Computed values

Experiment gives Ag (Fm-3m) a bulk modulus of 100.7 GPa (fcc). According to GGA-PBE, Ag [Fm-3m] has a compression modulus of 92 GPa.